cubic MgZn7Se8 in F-43m, Cr at an interstitial site (Cr_{i}), chemically ordered alloy
functional: r²SCAN
shortest Cr–Se separation, defect charge +2: 2.69 Å
shortest Cr–Se separation, defect charge +1: 2.56 Å